DFT results

HISS gives a (100)-oriented Mg2AgGaSe4 surface in I-42m (film thickness 6.0 Å) a theoretical direct band gap of 2.659 eV.
GAM gives ScAgSnS3 in Cmcm a theoretical direct band gap of 1.526 eV.
DFT (PBEsol) predicts that a (001)-oriented Sc4CSn2 surface in I4/mmm (film thickness 7.4 Å) has a theoretical direct band gap of 0.384 eV.
TASK predicts that SrCaSb in I4/mmm has a theoretical direct band gap of 0.777 eV.
HSE06 hybrid DFT predicts that a (110)-oriented BaSn2Te3 surface in Pmc21 (film thickness 4.1 Å) has a theoretical direct band gap of 1.819 eV.
HSE12s gives Pb4CdS5 in Immm a theoretical direct band gap of 1.178 eV.
HSE06 hybrid DFT gives a (11-20)-oriented ordered Sn0.2Ge0.8S0.8Te0.2 surface in R3m (film thickness 7.8 Å) a theoretical direct band gap of 1.323 eV.
MS-PBEl predicts that KInSbH in R3m has a theoretical direct band gap of 0.899 eV.
HSE06+D3 gives Bi2Sb2Se3Te3 in P2/m a theoretical direct band gap of 0.328 eV.
HSE06 hybrid DFT predicts that a (010)-oriented Ga5AlN3Sb3 surface in Cm (film thickness 16.7 Å) has a theoretical direct band gap of 1.611 eV.
HSE06 hybrid DFT gives a (101)-oriented CeCoGeH surface in P4/nmm (film thickness 10.4 Å) (remark: doubtful: the gap is so narrow that the bands may be crossed or inverted) a theoretical direct band gap of 0.213 eV.
HSE06 hybrid DFT gives a (100)-oriented SrSeO3 surface in P21/m (film thickness 4.2 Å) a theoretical direct band gap of 5.426 eV.
HSE06 hybrid DFT gives a (100)-oriented ordered Ga0.8Al0.2P0.2Sb0.8 surface in Imm2 (film thickness 6.4 Å) a theoretical direct band gap of 0.668 eV.
DFT-LDA gives a (010)-oriented CsRbAuP surface in Ama2 (film thickness 15.2 Å) (remark: doubtful: the gap is so narrow that the bands may be crossed or inverted) a theoretical direct band gap of 0.107 eV.
HISS predicts that RuAsSe in P21/c has a theoretical direct band gap of 1.826 eV.
HSE06 hybrid DFT gives a (11-20)-oriented ZnSe surface in R3m (film thickness 6.0 Å) a theoretical direct band gap of 3.106 eV. Experiment gives ZnSe (F-43m) a band gap of 2.7 eV (p-type).
v2-sregTM gives the (110) surface of Na5Cl4Br in C2/m (7.6 Å film) a theoretical direct band gap of 4.541 eV.
sX-LDA gives a (010)-oriented Sr3As2 surface in Immm (film thickness 8.9 Å) a theoretical direct band gap of 0.389 eV.
r²SCAN+D3(BJ)-ATM predicts that Fr2ThI6 in P-3m1 has a theoretical direct band gap of 3.456 eV.
HISS predicts that the (001) surface of Cd2SSe in Pmmn (7.8 Å film) has a theoretical direct band gap of 1.112 eV.
HSE06 hybrid DFT gives CsAgBr2 in P4/nmm a theoretical direct band gap of 3.541 eV.
r2SCAN meta-GGA predicts that the (100) surface of MgHg4Se5 in I-4m2 (6.5 Å film) has a theoretical direct band gap of 0.910 eV.
HSE06 hybrid DFT gives the (010) surface of RbO2F2 in C2/m (8.8 Å film) a theoretical direct band gap of 1.922 eV.
HSEsol gives a (11-20)-oriented MgBe2P2 surface in P-3m1 (film thickness 12.7 Å) a theoretical direct band gap of 1.639 eV.